Calculations on InGaTe (space group P3m1, no. 156) (-2% strain applied along the [0001] axis) with HISS+SOC yield a calculated energy band gap of 0.00 eV.
Calculations on antifluorite Ca2Sn with PBEsol on HSE06 bands+SOC yield an isotropic average of the electron mobility at T = 300 K of 136.7 cm² V⁻¹ s⁻¹, an electron mobility along the stress direction at 300 K of 136.7 cm² V⁻¹ s⁻¹, an average electron mobility perpendicular to the stress at 300 K of 136.7 cm² V⁻¹ s⁻¹, a direction-averaged hole drift mobility at 300 K of 12.03 cm² V⁻¹ s⁻¹, a hole mobility along the stress direction at 300 K of 12.03 cm² V⁻¹ s⁻¹ and a mean transverse hole mobility μ_h (⊥ loading axis, T = 300 K) of 12.03 cm² V⁻¹ s⁻¹.
Calculations on ZrTa2C3 (space group Immm) with TM yield a formation energy per atom of -0.82 eV atom⁻¹.
Calculations on AuCd-type MoPt (shear strain of +3.6% between the [010] and [001] directions) with DFT (PBEsol) (remark: without LO-TO splitting) yield a highest Γ-point phonon frequency of 229 cm-1.
Calculations on Ac2SeSBr2 (space group P-4m2, no. 115) (ε_biax = +1.5% in the (001) plane, all other strains zero) with DFT (PBEsol) yield a total (electronic + ionic) dielectric constant of 14.4.
Calculations on HfTaNb2Ge2 (space group I4mm, no. 107) with DFT (PBEsol) yield a second-order elastic constant C33 of 347.8 GPa, a second-order elastic constant C44 of 53.32 GPa and a Poisson's ratio (Hill) of 0.344.
With r2SCAN meta-GGA, we obtain for emplectite CuBiS2 (under an applied pressure of 3 GPa) (remark: without LO-TO splitting) a highest Γ-point phonon frequency of 343 cm-1.
With r2SCAN meta-GGA, we obtain for Y2Hf2O7 (space group C2/m, no. 12) an atomic volume of 16.2 Å3/atom.
With HSE06 hybrid DFT, we obtain for Sb4GaNAs4 (space group I-4, no. 82) (at the lattice parameters of In4GaNAs4) an average DOS within approximately ±0.2 eV of the Fermi level of 0.312 states/eV per atom.
Calculations on half-Heusler LiZnAs (+2% strain applied along the [110] axis) with WC yield a calculated energy band gap of 0.51 eV. In experiments on unstrained LiZnAs (F-43m), the band gap is 1.5 eV (direct).
Calculations on RuPtNiAl3 (space group P4mm) with r²SCAN-L yield an average DOS within approximately ±0.2 eV of the Fermi level of 0.295 states/eV per atom.
With PET-MAD-S 1.6 (machine-learned potential), we obtain for ZrSi2C3 (space group Pmm2, no. 25) a K_0 of 179 GPa.